{"compound": "orthorhombic HfTi5In6 (001) surface", "space_group": "Immm", "system": "6.3 Å slab", "method": "r²SCAN", "vacuum work function [eV]": 4.13}